Calculated properties

crystal	space group	system	method	remark	mean electron effective mass [m_e]	experimental value
ScGaO3	C2/m	-	HSE06 with spin-orbit coupling where it matters, over all directions	-	0.45	-
MgAlBO4	Pnma	-	HSE06 with spin-orbit coupling where it matters, over all directions	-	0.47	-
Cu2GaBSe4	I-4	-	r²SCAN, without spin-orbit coupling, over all directions	-	0.15	-
InAl2N3	Cmc21	-	r²SCAN, without spin-orbit coupling, over all directions	-	0.28	-
K2ZnGeO4	Pca21	-	DFT-r2SCAN	-	0.41	-
CaSn(BO3)2	R-3	-	r²SCAN, without spin-orbit coupling, over all directions	-	0.71	-
Sr2Nb2O7	Cmc21	-	HSE06 with spin-orbit coupling where it matters, over all directions	-	1.32	-
InGaO3 II	-	-	HSE06 with spin-orbit coupling where it matters, over all directions	-	0.24	-
NbBO4	I41/amd	-	r²SCAN+rVV10, without spin-orbit coupling, over all directions	-	4.89	-
BaMgO2	Cmcm	-	HSE06 with spin-orbit coupling where it matters, over all directions	-	0.55	-
TiSnO4	Cmmm	-	r²SCAN, without spin-orbit coupling, over all directions	-	0.80	-
Ag2ZnSiS4	Pc	carriers: electrons	HSE06 with spin-orbit coupling where it matters, over all directions	-	0.24	-
Zn2Al2O5	R3m	-	HSE06 with spin-orbit coupling where it matters, over all directions	-	0.35	-
BaGeO3	P212121	-	r²SCAN, without spin-orbit coupling, over all directions	-	0.44	-
Ba2Bi2O5	P21/c	-	r²SCAN, without spin-orbit coupling, over all directions	-	0.62	-
Pb6SiO8	F-43m	-	HSE06 with spin-orbit coupling where it matters, over all directions	-	0.54	-
β-Sr2SiO4	-	-	r²SCAN+rVV10	-	0.45	-
Mg2GaSbN4	Pmn21	-	r²SCAN, without spin-orbit coupling, over all directions	-	0.21	-
beta-InSe	P63/mmc	carriers: electrons	HSE06 with spin-orbit coupling where it matters, over all directions	-	0.13	InSe (phase not stated): electron mass = 0.143 m_e
CdSiN2	Pna21	-	r²SCAN, over all directions	-	0.34	-
SrInAlSe4	P4/nbm	-	r²SCAN+rVV10, without spin-orbit coupling, over all directions	-	0.29	-
Mg3Al14O24	Cm	-	r²SCAN+rVV10	-	0.41	-
YInO3	P63cm	-	HSE06 with spin-orbit coupling where it matters, over all directions	-	0.41	-
Ca3Al2O6	I4/mmm	-	r²SCAN+rVV10	-	0.92	-
Y2Se3	Fddd	-	r²SCAN, without spin-orbit coupling, over all directions	-	0.45	-
Ba2SrUO6	Fm-3m	-	HSE06 with spin-orbit coupling where it matters, over all directions	or more	50.00	-
YAs15O24	Pm	-	r²SCAN, without spin-orbit coupling, over all directions	-	1.45	-
Ti3GeO8	Immm	-	HSE06 with spin-orbit coupling where it matters, over all directions	-	0.99	-
BaCu2O2	I41/amd	-	HSE06 with spin-orbit coupling where it matters, over all directions	-	0.38	-
Mg2VN3	Cmc21	-	HSE06 with spin-orbit coupling where it matters, over all directions	-	1.27	-
Ca2SnO4	Pbam	-	DFT-r2SCAN	-	0.40	-
Zn3BeO4	I-42m	-	r²SCAN+rVV10	-	0.29	-